Simulation summary

r²SCAN ΔSCF gives a Mg–Ga defect pair (MgSi–GaSi) in α-quartz SiO2 (P3221, No. 154) (charge -1, atom: Mg with 4 O at 1.81 to 2.02 Å, part of the defect) (remark: such values missed their lab check, which had only other elements; the frozen core may make Mg's shifts 10 to 20% too large) a Mg 2p core-level binding energy shift relative to substitutional Mg on the Si site in charge state -2 of 2.92 eV, a Mg 2p BE shift due to initial-state effects, relative to the Mg-on-Si defect at q = -2 of 2.85 eV and a final-state contribution to the Mg 2p core-level shift relative to Mg on the Si site in charge state -2 of 0.07 eV.